Simulation summary

With r²SCAN on HSE06 geometries, we obtain for Cr on Si's site in Si2N2O (Cmc21) (charge +1, spin 1/2, about C1 symmetry, nucleus: Si with 1 O at 1.61 Å and 3 N at 1.70 to 1.77 Å, 3.0 Å from the atom with the most spin) (remark: the isotropic part lacks core polarization) an isotropic hyperfine interaction with the ²⁹Si nucleus of -29.0 MHz and an axial spin-dipolar term b of the ²⁹Si A-tensor (A∥ = a_iso + 2b) of -2.29 MHz. With DD-PBE0 on HSE06 geometries, we obtain for an As-for-Si substitution neighboring a Be-for-Si substitution in 4H-silicon carbide (4H polytype, charge 0, spin 1/2, on the hexagonal site of Si and the quasi-cubic site of Si, about C1 symmetry, nucleus: Si with 4 C at 1.86 to 1.90 Å, 1.86 Å from the atom with the most spin, the 2nd highest in isotropic coupling's size of 3 such) (remark: the isotropic part lacks core polarization) an isotropic hyperfine interaction with the ²⁹Si nucleus of 23.3 MHz and an axial spin-dipolar term b of the ²⁹Si A-tensor (A∥ = a_iso + 2b) of 0.67 MHz.